First-principles data

| formula | system | method | remark | core-level Zr 3d5/2 binding energy (from the vacuum level of the adsorbate-free surface, calibrated to one measured line) [eV] |
|---|---|---|---|---|
| hydroxylated monoclinic ZrO2(001), with 7.5 bridging OH per nm² | surface Zr atom (bonded to 6 O, and to O of the adsorbate; 1.1 Å below the adsorbate-free surface's top heavy atom) beside the adsorbed product of the step O-Hf(C5H5)(NMe2)2* + H2O → O-Hf(C5H5)(NMe2)(OH)* + HNMe2 (earlier: HfCp(NMe2)3 binds at O-H and loses NMe2 as HNMe2), coverage 0.93 per nm² | r2SCAN ΔSCF on r2SCAN+rVV10 geometries | its lab check passed, but had no case like this; its calibration, in a metal, may not carry over; the product may have lower forms; less sure, as electrons probably drifted into a level that the hole pulls down; less sure for a transition metal in a compound | 186.41 |